{"compound": "YB2C2", "space_group": "I4/mcm, No. 140", "method": "WC", "electronic density of states near the Fermi level (within about 0.2 eV) [states/eV per atom]": 0.170}
{"compound": "W2Mo", "space_group": "Cmcm", "system": "(010) surface, 13.3 Å film", "method": "LDA", "electronic density of states near the Fermi level (within about 0.2 eV) [states/eV per atom]": 0.656}
{"compound": "CdSn3Te4(110) surface", "space_group": "P4/mmm, No. 123", "system": "slab thickness = 12.4 Å", "method": "PBEsol", "remark": "doubtful", "electronic density of states near the Fermi level (within about 0.2 eV) [states/eV per atom]": 0.201}
{"compound": "CaTaN2", "space_group": "R-3m, No. 166", "method": "rev-vdW-DF2", "electronic density of states near the Fermi level (within about 0.2 eV) [states/eV per atom]": 0.335, "Fermi-surface average of vF [10⁵ m/s]": 5.729}